Crystal & Case & Functional & Remark & Most negative segregation energy among the sites, from the most stable site in bulk Al (negative = attractive) [eV] \\
\hline
magnesium at the Σ19 (331)[1$\bar{1}$0] symmetric tilt grain boundary in fcc aluminum & 1.15 solute atoms per nm² & RPBE & the same calculation in r2SCAN missed its lab check & -0.23 \\